[PBEsol ΔSCF on r²SCAN geometries] baddeleyite-type HfO₂, interstitial copper paired with a calcium-for-hafnium substitution (Cuᵢ–Ca_Hf), charge -1, atom: O with 1 Cu at 1.97 Å, 2 Hf at 2.04 to 2.10 Å and 1 Ca at 2.30 Å, 2.0 Å from the defect (remark: such values missed their lab check): core-level O 1s binding-energy shift (relative to the same site in the perfect crystal) = -0.25 eV, core-level O 1s binding-energy shift (relative to the mean over O's sites in the perfect crystal) = -0.49 eV
[r2SCAN] IrSi in Pnma, copper-for-silicon substitution (Cu_Si), chemical potentials bounded by the elemental phases or spontaneous vacancy formation, competing compounds not considered (remark: not checked against measurements): solution energy (Ir-rich, Cu from bulk Cu) = 1.18 eV, solution energy (Si-rich, Cu from bulk Cu) = 2.65 eV
[harmonic transition-state theory on rev-vdW-DF2] the reaction Co(acac)3* → Co(CH3C(O)CHC(CH2)O)(acac)2* + H* on Si-terminated CoSi2(111) precovered with 5.4 Cl per nm², 1.49 nm² cell, acac: acetylacetonate (remark: this method missed its lab check on clean surfaces' barriers; any barrier to entering the layer is left out; may be too fast, as any rise to the separated fragments isn't counted): log10 of the reaction probability per collision from the gas (300 °C, if the layer doesn't block it) = -6.8
[PBEsol on HSE06 geometries] cubic diamond (C), substitutional nitrogen dopant paired with a substitutional boron dopant (N_C–B_C), charge -1, spin 1/2, about Cs symmetry, nucleus: C with 4 C at 1.48 to 1.55 Å, 1.48 Å from the atom with the most spin: isotropic ¹³C hyperfine coupling a = -10.7 MHz, axial ¹³C hyperfine coupling b (A∥ = a + 2b) = 0.96 MHz, net spin on the atom (in its Voronoi cell) = 0.004 electrons
[r²SCAN+rVV10 on rescaled rev-vdW-DF2 geometries] outward diffusion of O at the Al/Ru-terminated RuAl(110) surface, 1.3 O atoms/nm², from its most stable site up to 2.15 Å deep to that on the surface (remark: not checked against measurements; the slab may have a lower magnetic state): overall barrier (without zero-point energy) = 0.03 eV
[HSE06] quartz (SiO₂) in P3₂21, interstitial sodium paired with a boron-for-silicon substitution (Naᵢ–B_Si), charge +1, spin 1/2, about C1 symmetry, nucleus: O with 2 Si at 1.60 to 1.62 Å, 2.5 Å from the atom with the most spin (remark: not fully relaxed): net p spin on the atom (in its PAW sphere) = 0.053 electrons
[G0W0@ωB97X-D3(BJ)//ωB97X-D3(BJ)] gaseous SiMe2I2, name: diiododimethylsilane (remark: not checked against measurements): binding energy of occupied level 11 (counted from the highest, with levels of like energy grouped) = 20.9 eV, binding energy of occupied level 12 (counted from the highest, with levels of like energy grouped) = 21.5 eV, binding energy of occupied level 13 (counted from the highest, with levels of like energy grouped) = 22.8 eV, binding energy of occupied level 14 (counted from the highest, with levels of like energy grouped) = 23.4 eV
[BEEF-vdW on rev-vdW-DF2 geometries] Si(111):H (1 H per topmost Si), ordered monolayer of the alkene C13H24 (Si-H* + R-CH=CH2 → Si-CH2CH2R*, R = undec-10-enyl), molecules packed at 3.13 per nm², 2 to a cell (remark: this kind of calculation missed its lab check; such changes were mostly too negative): change in work function on coating (the step in the vacuum level, with no band bending) = -0.49 eV
[HSE06 + one-dimensional multiphonon theory] 3C-SiC, cobalt-for-silicon substitution (Co_Si), μ_tot(q = +1) = 0 μB, μ_tot(q = 0) = 1 μB (remark: a lower electronic state was found; from an extrapolated curve; other routes probably dominate; such values missed their lab check badly, and real capture can be far faster): direct multiphonon capture cross-section at 300 K (electron capture at charge +1) = 3.4e-17 cm², direct multiphonon capture cross-section at 150 K (electron capture at charge +1) = 4.5e-17 cm², direct multiphonon capture cross-section at 450 K (electron capture at charge +1) = 4.3e-17 cm², direct multiphonon capture coefficient at 300 K (electron capture at charge +1) = 7.1e-10 cm³/s, activation energy of the capture cross-section near 300 K (electron capture at charge +1) = 0.00 eV
[DD-PBE0 on HSE06 geometries] α-quartz GeO₂, hafnium-for-germanium substitution paired with an aluminum-for-germanium substitution (Hf_Ge–Al_Ge), charge 0, spin 1/2, about C1 symmetry, nucleus: O with 1 Ge at 1.74 Å and 1 Al at 1.75 Å, 2.46 Å from the atom with the most spin (remark: HSE06, which gave the structure, may spread the hole too far): isotropic ¹⁷O hyperfine coupling a = -33.2 MHz, axial ¹⁷O hyperfine coupling b (A∥ = a + 2b) = -34.4 MHz, net spin on the atom (in its Voronoi cell) = 0.200 electrons
[HSE06] a-HfO₂-coated a-Al₂O₃, Al atom (bonded to 5 O at 1.80 to 2.00 Å; 2.6 Å from the defect's centre; 3.3 Å into the amorphous Al2O3 from the interface) at an O vacancy (charge +2; 3.1 Å into the amorphous Al2O3 from the interface) in a stack (remark: one small model of the interface; atoms move off their sites; the defect has rebonded away from its first site): intrinsic-atomic-orbital (IAO) charge of Al (ground state) = 1.34 e
[rev-vdW-DF2] the reaction AlH(CH3)2* → Al(CH3)2* + H* on Al-terminated γ-TiAl(110) precovered with 17.5 Al per nm², 1.37 nm² cell (remark: this method missed its lab check on clean surfaces' barriers; an adsorbed state may be short-lived): activation barrier from the adsorbed reactant = 0.54 eV, reverse activation barrier from the separately adsorbed products = 0.23 eV
[PBEsol on HSE06 geometries] monoclinic ZrO₂ in P2₁/c, titanium-for-zirconium substitution paired with a carbon-for-oxygen substitution (Ti_Zr–C_O), charge -1, spin 1/2, on the O site with 4 Zr at a mean 2.21 Å, about C1 symmetry, nucleus: O with 1 Ti at 2.02 Å and 2 Zr at 2.06 to 2.13 Å, 2.74 Å from the atom with the most spin (remark: this charge is never the stable one): isotropic ¹⁷O hyperfine coupling a = -5.94 MHz, axial ¹⁷O hyperfine coupling b (A∥ = a + 2b) = -2.58 MHz, quadrupole coupling eQVzz/h of ¹⁷O = -1.04 MHz, net spin on the atom (in its Voronoi cell) = 0.016 electrons
[RPBE//rev-vdW-DF2] the reaction CH3CH* → CH3C* + H* on Al-terminated Ni2Al3(10-11) (remark: not checked against measurements): reaction energy (each species adsorbed separately) = -0.24 eV
[binary-encounter-Bethe (BEB) theory on G0W0 levels//ωB97X-D3(BJ)] gaseous Ge(CH2tBu)Cl3, name: trichloro(neopentyl)germane (remark: not checked against measurements): total electron-impact ionization cross section at 100 eV = 26.3 Å², total electron-impact ionization cross section at 200 eV = 20.3 Å², total electron-impact ionization cross section at 500 eV = 11.7 Å², total electron-impact ionization cross section at 1000 eV = 7.01 Å²
[HSE06 (partly with r²SCAN force constants) + T-matrix and Boltzmann transport] ZnTe, phosphorus-for-zinc substitution (P_Zn), defects of charge +1 at 1 × 10²⁰ cm⁻³, no scattering by free electrons or holes (remark: the same calculation in r2SCAN missed its lab check on dopants that give free carriers; from a small supercell, whose images affect the defect strongly): mean phonon-defect scattering rate from the mass change alone (0.5 THz) = 0.0068 ns⁻¹, mean phonon-defect scattering rate from the mass change alone (1 THz) = 0.17 ns⁻¹, mean phonon-defect scattering rate from the mass change alone (1.5 THz) = 2.2 ns⁻¹, mean phonon-defect scattering rate from the mass change alone (2 THz) = 8.5 ns⁻¹
[LAK on r²SCAN geometries] amorphous oxide with a metal composition of In:Ga:Zn = 2:3:1, O atom (bonded to 3 In at 2.01 to 2.16 Å), defect-free quenched configuration #8 (remark: such values missed their lab check; a learned potential made the glass): quadrupole coupling C_Q of ¹⁷O = 4.05 MHz
[r²SCAN+rVV10 on rev-vdW-DF2 geometries] uncoated TiN(100) substrate, ordered monolayer of the thiol C12H23F3S (R-SH → RS* + ½ H2, R = 12,12,12-trifluorododecyl), molecules packed at 3.2 per nm², 2 to a cell (remark: this kind of calculation missed its lab check; such changes were mostly too negative): change in work function on coating = 2.23 eV
[r2SCAN] HfZrO4 in Pc, Sc on Hf's site next to interstitial H, polar orthorhombic phase, Hf and Zr in alternate (001) planes, charge -2 (remark: such values missed their lab check, which had only other elements): initial-state Zr 3d binding-energy shift from the perfect crystal (one atom 2.6 Å from the defect's centre) = -0.56 eV, initial-state Zr 3d binding-energy shift from the perfect crystal (one atom 5.2 Å from the defect's centre) = -0.45 eV
[r2SCAN] am-In₂O₃, In atom (neighbours O at 2.05, 2.07 and 2.10 Å; H at 1.75 Å; nearest metal In at 3.40 Å; 1.75 Å from the defect) at interstitial H (charge -1; as H on metal; nearest metals In at 1.7 Å, In at 2.2 Å, In at 2.6 Å, In at 2.8 Å and In at 2.9 Å) (remark: not checked against measurements; a learned potential made the glass; usually not the lowest form at this charge; without the cell's charged background, about 0.2 eV higher per unit of positive charge; with the core hole its sign may differ): initial-state In 1s binding-energy shift (relative to its element's mean in the defect-free film) = 0.28 eV, initial-state In 1s binding-energy shift (relative to the same atom without the defect) = -0.06 eV
[r2SCAN] Au substituting for Zr in amorphous ZrB₂, mean value over the sites sampled (remark: not checked against measurements; a learned potential made the glass): substitution energy (against bulk Au and bulk Zr) = 2.89 eV
[HSE06] hexagonal La₂O₃, nickel-for-lanthanum substitution (Ni_La), charge -2, spin 1/2, about C1 symmetry, nucleus: O with 4 La at 2.32 to 2.69 Å, 3.36 Å from the atom with the most spin: principal ¹⁷O hyperfine value (smallest in size) = -1.45 MHz, principal ¹⁷O hyperfine value (middle in size) = -1.50 MHz, principal ¹⁷O hyperfine value (largest in size) = -6.46 MHz, core-polarization part of the isotropic ¹⁷O hyperfine coupling = 1.18 MHz
[BEEF-vdW on rescaled rev-vdW-DF2 geometries] O penetration into Pt(111), 4.2 O/nm² (2/cell), weakest-bound adatom, surface → subsurface (≤ 2.15 Å deep), most stable site of each, rest on the surface (remark: not checked against measurements): overall barrier (without zero-point energy) = 1.32 eV
[r²SCAN+rVV10] Zn₂SiO₄ in non-crystalline form, reaction Si-O + H2 → Si-H + H-O of one molecule with one Si-O bond, at one 1.62 Å bond chosen for a low-energy saddle point, where the Si under attack has 4 O neighbours and the leaving O has 1 Si and 2 Zn, its other bonds lying at 120° and 141° to this one (remark: this method missed its lab check on reaction energies; a learned potential made the glass; other bonds change too; the search is unsure in glasses with a metal; reducing the cations instead may be far more favourable; the attacked bond doesn't fully break): free energy of reaction (each gas at 1 bar, 25 °C) = 1.45 eV, free energy of reaction (each gas at 1 bar, 400 °C) = 1.94 eV, free energy of reaction (each gas at 1 bar, 900 °C) = 2.61 eV
[PBEsol] layered hexagonal AlN co-doped with 4.17 cat% Li and 8.33 cat% Si, held flat, zero stress, one Al₄₂Si₄Li₂N₄₈ special quasirandom structure (SQS) (remark: not checked against measurements): lattice constant a = 3.294 Å, lattice constant c = 4.126 Å
[r²SCAN with half a core hole] low-density a-InGaZnO₄ model with ρ = 4.75 g·cm⁻³, O atom (neighbours Ga at 1.83 Å (which has 4 O), Zn at 2.00 Å (4 O), In at 2.06 Å (5 O)), sample 7, generated by quenching, no defect introduced, smeared by 1 eV, energy axis anchored to the peak position measured for ZnO (remark: not checked against measurements; a learned potential made the glass): peak cross-section of the O K-edge absorption (1st of 4 peaks) = 1.27 Mb, peak cross-section of the O K-edge absorption (2nd of 4 peaks) = 1.07 Mb, peak cross-section of the O K-edge absorption (3rd of 4 peaks) = 0.45 Mb, peak cross-section of the O K-edge absorption (4th of 4 peaks) = 0.49 Mb
[optB88-vdW//rev-vdW-DF2] surface reaction SiCl₂CH₃(a) → SiClCH₃(a) + Cl(a) on the Si termination of HfSi(210) (unit cell axes b < c < a) (remark: the same calculation in rev-vdW-DF2 missed its lab check): activation barrier from the adsorbed reactant = 0.08 eV
[HSE06] wurtzite ZnO in P63mc, Ag on Zn's site next to N on O's site, charge +1, spin 1/2, about Cs symmetry, nucleus: O with 4 Zn at 1.95 to 1.99 Å, 4.78 Å from the atom with the most spin, mean of 2 alike (remark: this charge is never the stable one; the ground state is unsure): net p spin on the atom (in its PAW sphere) = -0.013 electrons
[r2SCAN] Te-doped SnO₂ (P42/mnm, 4.17% of Sn sites substituted, 1.1×10²¹ cm⁻³), periodic charge-neutral doping, pristine r2SCAN lattice constants, SOC not included (remark: not checked against measurements; the conduction band edge is ill-defined): shift on doping of the lowest level into which the conduction band edge splits = -0.855 eV, spectral weight of the lowest level into which the conduction band edge splits = 56 %, shift on doping of the second-lowest level into which the conduction band edge splits = 0.770 eV, spectral weight of the second-lowest level into which the conduction band edge splits = 43 %
[r2SCAN] wurtzite BeO containing 25 at.% zinc relative to total cations, zero stress, one Be₃₆Zn₁₂O₄₈ special quasirandom structure (SQS) (remark: not checked against measurements): static permittivity perpendicular to c (at fixed strain) = 7.82, static permittivity along c (at fixed strain) = 8.71, optical permittivity perpendicular to c = 3.23, optical permittivity along c = 3.30
[r²SCAN ΔSCF on r²SCAN+rVV10 geometries] Ru(0001), with a quarter layer of O in hcp hollows (2×2), Mo atom (bonded to 4 N, and to O and Ru of the surface) of intact adsorbed Mo(NtBu)2(NMe2)2, coverage 0.57 per nm² (remark: its lab check passed, but had no case like this; its calibration, in a metal, may not carry over; less sure for a transition metal in a compound): core-level Mo 3d5/2 binding energy (from the Fermi level, calibrated to one measured line) = 229.37 eV
[binary-encounter-Bethe (BEB) theory on G0W0 levels//ωB97X-D3(BJ)] gaseous Nb(OMe)2, name: dimethoxoniobium (remark: not checked against measurements): total electron-impact ionization cross section at 8 eV = 0.419 Å², total electron-impact ionization cross section at 10 eV = 1.29 Å², total electron-impact ionization cross section at 12 eV = 2.40 Å², total electron-impact ionization cross section at 15 eV = 4.22 Å², total electron-impact ionization cross section at 20 eV = 7.54 Å², total electron-impact ionization cross section at 30 eV = 12.0 Å²